Sc3Pt2 (space group P-3m1) by r2SCAN meta-GGA -> density of states within about 0.4 eV of the Fermi level 0.518 states/eV per atom
Ti2MgZnGa2 (space group P-3m1), SL with (m, n) = (2, 2) by r2SCAN meta-GGA -> density of states within about 0.4 eV of the Fermi level 0.513 states/eV per atom, shear modulus (Hill average) 73.37 GPa, Young's modulus (Hill average) 178.6 GPa, Poisson's ratio (Hill average) 0.217, longitudinal speed of sound in a polycrystal 6.009 km/s, transverse speed of sound in a polycrystal 3.612 km/s
CoNiSi2 (space group Pmn21), SL with (m, n) = (2, 2) by GGA-PBEsol -> density of states within about 0.4 eV of the Fermi level 0.421 states/eV per atom
CrIr3 (space group Pm-3m) by r2SCAN+SOC -> density of states within about 0.4 eV of the Fermi level 0.699 states/eV per atom, largest spin moment on one atom 2.408 μB, largest orbital moment on one atom, in size 0.084 μB
Pt4CoNi (space group P4/mmm), SL with (m, n) = (1, 1) by r2SCAN meta-GGA -> density of states within about 0.4 eV of the Fermi level 0.856 states/eV per atom, spin polarisation near the Fermi level -51.01 %, largest spin moment on one atom 2.250 μB, orbital moment of the most magnetic element 0.068 μB
δ-AuSn (space group P63/mmc) by MS0 -> density of states within about 0.4 eV of the Fermi level 0.320 states/eV per atom
CoPt2 (space group I4/mmm) by MS-B86bl -> density of states within about 0.4 eV of the Fermi level 0.854 states/eV per atom, spin polarisation near the Fermi level -15.17 %, largest spin moment on one atom 2.128 μB
VPdAu (space group Pmmm), SL with (m, n) = (1, 1) by GGA-PBEsol -> density of states within about 0.4 eV of the Fermi level 0.831 states/eV per atom
NbVC2 (space group Pmmn), SL with (m, n) = (4, 4) by GGA-PBEsol -> density of states within about 0.4 eV of the Fermi level 0.499 states/eV per atom
TiFe4Zn (space group F-43m) by r2SCAN meta-GGA (remark: doubtful) -> density of states within about 0.4 eV of the Fermi level 0.699 states/eV per atom, spin polarisation near the Fermi level -29.00 %, largest spin moment on one atom 2.041 μB
Hf2Zr2CN2 (space group I-4m2), SL with (m, n) = (1, 1) by rev-vdW-DF2 -> density of states within about 0.4 eV of the Fermi level 0.524 states/eV per atom
CrTi2HfC2N2 (space group Cm), SL with (m, n) = (2, 2) by MS-B86bl -> density of states within about 0.4 eV of the Fermi level 0.219 states/eV per atom, spin polarisation near the Fermi level -25.91 %, largest spin moment on one atom 2.305 μB
monoclinic cobalt monogermanide (space group C2/m) by DFT-LDA -> density of states within about 0.4 eV of the Fermi level 0.687 states/eV per atom
Sc4Co3Ga (space group P4/mmm) by GGA-PBEsol -> density of states within about 0.4 eV of the Fermi level 0.543 states/eV per atom, spin polarisation near the Fermi level 10.83 %, largest spin moment on one atom 0.502 μB, magnetocrystalline anisotropy (positive for an easy axis) 0.001 meV/atom, magnetocrystalline anisotropy per volume (positive for an easy axis) 0.014 MJ/m³, orbital moment of the most magnetic element 0.017 μB
ordered Mo0.5W0.5 (space group P4/nmm), SL with (m, n) = (2, 2) by OFR2 -> density of states within about 0.4 eV of the Fermi level 0.568 states/eV per atom
Pt3Mg2In (space group P4/mmm) by r2SCAN+D3(BJ)-ATM -> density of states within about 0.4 eV of the Fermi level 0.263 states/eV per atom